Simulation summary

Q: What does PET-OMAD-S (machine-learned potential) give for ScInGaAlSe6 [R3]?
A: The Debye characteristic temperature from elastic data is 246.0 K.

Task: estimate the r2SCAN result for a sheet of Ga8Se5TeS2 (remark: doubtful).
Answer: E_vac − E_VBM 5.76 eV

Q: What does PBE give for a (001)-oriented surface of orthorhombic NiSi [Pnma] (8.4 Å thick film)?
A: The work function φ is 4.49 eV.
In experiments on NiSi (Pnma), the work function is 4.84 eV.

Q: What does PBE+rVV10L give for a tantalum atom occupying a niobium lattice site in NbWSe2Te2 [P3m1] (1 in every 4 substituted) (remark: doubtful: it includes the strain energy of another functional's geometry)?
A: The substitutional energy is 0.21 eV.

Task: estimate the PBEsol result for a (0001)-oriented surface of Bi2Mg2Eu [P-3m1] (7.6 Å thick film).
Answer: net spin moment 1.39 μB per atom

Q: What does PBE give for a (010)-oriented surface of AlMo3 [Immm] (8.8 Å thick film)?
A: The average DOS within approximately ±0.2 eV of the Fermi level is 0.854 states/eV per atom.

Task: estimate the r2SCAN result for Cs2CdPbBr6 [P4/mmm].
Answer: crystallographic density Dx 4.674 g/cc, mean nearest-neighbor separation 3.048 Å, mean Pb–neighbor distance (6 nearest neighbors) 2.947 Å and mean Cd–neighbor distance (6 nearest neighbors) 2.793 Å

Q: What does LDA give for a neutral Ni-on-Al antisite (site 2 of 2) in Ni3Al4 [P-1] (35-atom cell)?
A: The average DOS within approximately ±0.4 eV of the Fermi level is 0.554 states/eV per atom.